DFT results

Mg2ScIn (space group P4/mmm) by PBEsol => lowest optical phonon at the zone centre (negative if imaginary) 137.6 cm⁻¹
LaHfTaO6 (space group P4_2nm, no. 102) by r²SCAN+D3(BJ)-ATM => lowest optical phonon at the zone centre (negative if imaginary) -45.91 cm⁻¹, mean electronic relative permittivity 4.510, long-wavelength refractive index (mean over directions) 2.124, birefringence (extraordinary less ordinary index) 0.054